{"compound": "Pca2_1 Hf0.5Zr0.5O2 (001) slab in vacuum (4 cation layers)", "system": "polar axis: c, ordering: alternate Hf and Zr planes, adsorbates: none, face labels: by as-cut polarization", "method": "r2SCAN+rVV10", "remark": "not checked against measurements; the film left that phase as it relaxed, and what it became depends on the search; the k-mesh can miss a band edge", "ionization potential of the positively poled surface [eV]": 7.34, "ionization potential of the negatively polarized surface [eV]": 7.35, "EA of the positively polarized surface [eV]": 3.21, "electron affinity of the negative polar surface [eV]": 3.21, "calculated band gap (counting any surface states) [eV]": 4.13}